Calculated properties

According to rev-vdW-DF2, V2BC (space group Amm2) (on the lattice of Ti2BC) has an average DOS within approximately ±0.2 eV of the Fermi level of 0.626 states/eV per atom and a mean Fermi speed of 3.367 10⁵ m/s. At the LDA level, Ni2Al (space group Cmc21) (pressurized to 10 GPa) shows an average DOS within approximately ±0.2 eV of the Fermi level of 0.680 states/eV per atom.